PET-OMat-S (machine-learned potential) run on NbIr2Cu [I4/mmm] finished: lowest optical phonon at the zone centre (negative if imaginary) = 129.2 cm⁻¹
r2SCAN run on In6PSb5 [C222], applied [100]–[010] shear of +2.25% (remark: doubtful: the gap is so narrow that the bands may be crossed or inverted) finished: theoretical band gap = 0.0 eV
r2SCAN+D3(BJ) run on RaAs2O6 [P-31m] finished: static permittivity = 10
PBEsol run on BaCa2SeO6 [R-3] finished: volume = 14 Å³/atom
HSE06 run on ZrSiN2O [Cc] finished: theoretical band gap = 4.7 eV
v2-sregTM run on Na2TeBr4I2 [C2/m] finished: mean electron mass = 0.78 m_e
PBEsol run on Rb2ThAu2Te4 [C2/m] finished: theoretical band gap = 0.8 eV
r2SCAN run on Ru3ZnGe2 [P4/mmm] finished: volume = 14 Å³/atom
M06 run on Sc2InYN4 [Cmmm] finished: theoretical band gap = 2.5 eV
PBEsol run on Ir2RhAl3 [Cmmm], -1% biaxial strain in the (001) plane (remark: without LO-TO splitting) finished: top optical phonon = 368 cm-1
r2SCAN run on Sn3Si11 [R3m] finished: energy of formation = 0.1 eV/atom
rVV10 run on NbOIBr2 [C2] (remark: without LO-TO splitting) finished: top optical phonon = 501 cm-1
PBEsol run on SrNiAlGe2 [I4mm] finished: volume = 19 Å³/atom
SevenNet-0 (machine-learned potential) run on Mg2YFe2 [I4/mmm] finished: energy of formation = 0.3 eV/atom
PBEsol run on CaZnTa2N2O4 [I-42m] (remark: doubtful: the cell and its end members may not have kept one structure) finished: energy of mixing from CaTaNO2 and ZnTaNO2 in the I4/mcm structure = -4.853 meV/atom
HISS+SOC run on Ca2BiBr [R-3m] finished: theoretical smallest direct gap = 0.702 eV